First-principles data

wurtzite GaN (space group P63mc), substitutional zinc impurity at the gallium site adjacent to a nitrogen monovacancy, charge +1, spin 1/2, about Cs symmetry, nucleus: Ga with 4 N at 1.93 to 2.00 Å, 5.28 Å from the atom with the most spin, mean of 2 alike; PBEsol on HSE06 geometries (remark: this charge is never the stable one; rough, as it's sensitive to the k-mesh; the isotropic part lacks core polarization); isotropic ⁶⁹Ga hyperfine coupling a: 27.0 MHz; axial ⁶⁹Ga hyperfine coupling b (A∥ = a + 2b): 1.75 MHz
β-Ga2O3 (space group C2/m), Ge on Ga's site next to Ti on Ga's site, charge +1, spin 1/2, on the Ga site with 4 O at a mean 1.84 Å and the Ga site with 6 O at a mean 2.00 Å, about C1 symmetry, nucleus: Ga with 6 O at 1.93 to 2.04 Å, 3.11 Å from the atom with the most spin; PBEsol on HSE06 geometries (remark: rough, as it's sensitive to the k-mesh; the isotropic part lacks core polarization); isotropic ⁶⁹Ga hyperfine coupling a: 232 MHz; axial ⁶⁹Ga hyperfine coupling b (A∥ = a + 2b): 0.91 MHz